formula	symmetry	case	method	remark	result
breyite (calcium metasilicate)	P-1	at 600 K	r2SCAN	-	lattice thermal conductivity (kL) 1.9 W/m-K; lattice thermal conductivity κ_pure of isotopically pure material 1.9 W/m-K; polycrystalline lattice thermal conductivity (100 nm grain size) 1.7 W/m-K; thermal diffusivity α (lattice only) 0.64 mm²/s; CV per unit volume 2.91 MJ/(m³ K); anharmonic phonon linewidth as a percentage of phonon frequency (weighted by heat capacity) 4.2
Nd3MnGaS7	P63	at 600 K	r2SCAN	-	lattice thermal conductivity (kL) 1.0 W/m-K; lattice thermal conductivity κ_pure of isotopically pure material 1.0 W/m-K; polycrystalline lattice thermal conductivity (100 nm grain size) 0.86 W/m-K; thermal diffusivity α (lattice only) 0.56 mm²/s; CV per unit volume 1.82 MJ/(m³ K); anharmonic phonon linewidth as a percentage of phonon frequency (weighted by heat capacity) 5.5
BiRhSe	P213	at 300 K	r2SCAN	-	lattice thermal conductivity (kL) 10 W/m-K; lattice thermal conductivity κ_pure of isotopically pure material 11 W/m-K; polycrystalline lattice thermal conductivity (100 nm grain size) 5.3 W/m-K; thermal diffusivity α (lattice only) 5.6 mm²/s; CV per unit volume 1.86 MJ/(m³ K); anharmonic phonon linewidth as a percentage of phonon frequency (weighted by heat capacity) 0.35
Ni3V2O8	Cmce	at 600 K	r2SCAN+U	-	κL,a 6.1 W/m-K; κL,b 5.0 W/m-K; κL along c 6.4 W/m-K
ZnCoON	P4/nmm	at 600 K	r2SCAN	-	lattice thermal conductivity (kL) 8.6 W/m-K; lattice thermal conductivity κ_pure of isotopically pure material 8.7 W/m-K; polycrystalline lattice thermal conductivity (100 nm grain size) 5.6 W/m-K; thermal diffusivity α (lattice only) 2.6 mm²/s; CV per unit volume 3.28 MJ/(m³ K); anharmonic phonon linewidth as a percentage of phonon frequency (weighted by heat capacity) 4.9
AuGeAs	C2	at 300 K	r2SCAN	-	κL,a 15 W/m-K; κL,b 24 W/m-K; κL along c 25 W/m-K
Sr3Se2S	P-3m1	at 600 K	r2SCAN+rVV10	-	lattice thermal conductivity (kL) 4.0 W/m-K; lattice thermal conductivity κ_pure of isotopically pure material 4.0 W/m-K; polycrystalline lattice thermal conductivity (100 nm grain size) 3.1 W/m-K; thermal diffusivity α (lattice only) 2.8 mm²/s; CV per unit volume 1.40 MJ/(m³ K); anharmonic phonon linewidth as a percentage of phonon frequency (weighted by heat capacity) 2.2
LiRhS2	P-3m1	at 600 K	r2SCAN	-	κL,a 6.3 W/m-K; κL,b 6.3 W/m-K; κL along c 0.90 W/m-K
Co3O2F4	P21/c	at 600 K	r2SCAN+U	-	lattice thermal conductivity (kL) 3.7 W/m-K; lattice thermal conductivity κ_pure of isotopically pure material 3.7 W/m-K; polycrystalline lattice thermal conductivity (100 nm grain size) 3.3 W/m-K; thermal diffusivity α (lattice only) 1.0 mm²/s; CV per unit volume 3.62 MJ/(m³ K); anharmonic phonon linewidth as a percentage of phonon frequency (weighted by heat capacity) 4.5
MoPt2-type WPt2	-	at 600 K	r2SCAN	metallic, and in good metals electrons carry most of the heat; by r2SCAN, their part is 45 W/(m K) at 300 K; the lattice part leaves out scattering by electrons, so may be too high	lattice thermal conductivity (kL) 6.2 W/m-K; lattice thermal conductivity κ_pure of isotopically pure material 6.3 W/m-K; polycrystalline lattice thermal conductivity (100 nm grain size) 5.3 W/m-K; thermal diffusivity α (lattice only) 2.3 mm²/s; CV per unit volume 2.71 MJ/(m³ K); anharmonic phonon linewidth as a percentage of phonon frequency (weighted by heat capacity) 1.3
wurtzite-derived zinc silicon nitride	-	at 600 K	r2SCAN	-	lattice thermal conductivity (kL) 21 W/m-K; lattice thermal conductivity κ_pure of isotopically pure material 22 W/m-K; polycrystalline lattice thermal conductivity (100 nm grain size) 7.3 W/m-K; thermal diffusivity α (lattice only) 6.1 mm²/s; CV per unit volume 3.50 MJ/(m³ K); anharmonic phonon linewidth as a percentage of phonon frequency (weighted by heat capacity) 1.6
Ce3ZnAlS7	P63	at 600 K	r2SCAN	-	lattice thermal conductivity (kL) 0.92 W/m-K; lattice thermal conductivity κ_pure of isotopically pure material 0.93 W/m-K; polycrystalline lattice thermal conductivity (100 nm grain size) 0.79 W/m-K; thermal diffusivity α (lattice only) 0.52 mm²/s; CV per unit volume 1.77 MJ/(m³ K); anharmonic phonon linewidth as a percentage of phonon frequency (weighted by heat capacity) 4.5
Ni2ScSbO6	R3	at 600 K	r2SCAN+U	-	κL,a 6.2 W/m-K; κL,b 6.2 W/m-K; κL along c 6.7 W/m-K
Zr3GeO8	I-42m	at 600 K	r2SCAN	-	lattice thermal conductivity (kL) 2.6 W/m-K; lattice thermal conductivity κ_pure of isotopically pure material 2.7 W/m-K; polycrystalline lattice thermal conductivity (100 nm grain size) 2.5 W/m-K; thermal diffusivity α (lattice only) 0.77 mm²/s; CV per unit volume 3.45 MJ/(m³ K); anharmonic phonon linewidth as a percentage of phonon frequency (weighted by heat capacity) 4.9
YCoB2	Pnma	at 600 K	r2SCAN	-	lattice thermal conductivity (kL) 11 W/m-K; lattice thermal conductivity κ_pure of isotopically pure material 11 W/m-K; polycrystalline lattice thermal conductivity (100 nm grain size) 7.8 W/m-K; thermal diffusivity α (lattice only) 3.4 mm²/s; CV per unit volume 3.30 MJ/(m³ K); anharmonic phonon linewidth as a percentage of phonon frequency (weighted by heat capacity) 1.6
Ca3Ga2Sn2SiO12	I41/acd	at 300 K	r2SCAN	-	κL,a 5.5 W/m-K; κL,b 5.5 W/m-K; κL along c 7.2 W/m-K
Sr2Hf7O16	R-3	at 600 K	r2SCAN	-	κL,a 3.0 W/m-K; κL,b 3.0 W/m-K; κL along c 3.5 W/m-K
ilmenite sodium antimonate	-	at 300 K	r2SCAN	-	κL,a 12 W/m-K; κL,b 12 W/m-K; κL along c 3.1 W/m-K
SrLaCrO4	I4mm	at 600 K	r2SCAN+U	-	lattice thermal conductivity (kL) 3.1 W/m-K; lattice thermal conductivity κ_pure of isotopically pure material 3.1 W/m-K; polycrystalline lattice thermal conductivity (100 nm grain size) 2.5 W/m-K; thermal diffusivity α (lattice only) 1.0 mm²/s; CV per unit volume 2.94 MJ/(m³ K); anharmonic phonon linewidth as a percentage of phonon frequency (weighted by heat capacity) 6.8
Mg2MnTaO6	P1	at 300 K	r2SCAN+U	-	lattice thermal conductivity (kL) 7.2 W/m-K; lattice thermal conductivity κ_pure of isotopically pure material 7.2 W/m-K; polycrystalline lattice thermal conductivity (100 nm grain size) 4.4 W/m-K; thermal diffusivity α (lattice only) 2.5 mm²/s; CV per unit volume 2.93 MJ/(m³ K); anharmonic phonon linewidth as a percentage of phonon frequency (weighted by heat capacity) 1.7
CuNiO2	C2/m	at 600 K	r2SCAN+U	-	lattice thermal conductivity (kL) 12 W/m-K; lattice thermal conductivity κ_pure of isotopically pure material 13 W/m-K; polycrystalline lattice thermal conductivity (100 nm grain size) 8.3 W/m-K; thermal diffusivity α (lattice only) 3.1 mm²/s; CV per unit volume 4.06 MJ/(m³ K); anharmonic phonon linewidth as a percentage of phonon frequency (weighted by heat capacity) 3.4
MgAl2TeS6	C2/c	at 300 K	r2SCAN	-	lattice thermal conductivity (kL) 2.9 W/m-K; lattice thermal conductivity κ_pure of isotopically pure material 2.9 W/m-K; polycrystalline lattice thermal conductivity (100 nm grain size) 1.9 W/m-K; thermal diffusivity α (lattice only) 1.7 mm²/s; CV per unit volume 1.68 MJ/(m³ K); anharmonic phonon linewidth as a percentage of phonon frequency (weighted by heat capacity) 1.9
211 MAX phase Nb2AlC	-	at 600 K	r2SCAN	metallic, and in good metals electrons carry most of the heat; by r2SCAN, their part is 45 W/(m K) at 300 K; the lattice part leaves out scattering by electrons, so may be too high	lattice thermal conductivity (kL) 18 W/m-K; lattice thermal conductivity κ_pure of isotopically pure material 18 W/m-K; polycrystalline lattice thermal conductivity (100 nm grain size) 13 W/m-K; thermal diffusivity α (lattice only) 6.6 mm²/s; CV per unit volume 2.68 MJ/(m³ K); anharmonic phonon linewidth as a percentage of phonon frequency (weighted by heat capacity) 0.67
LiPdAlF6	P-31c	at 300 K	r2SCAN	-	κL,a 6.4 W/m-K; κL,b 6.4 W/m-K; κL along c 6.3 W/m-K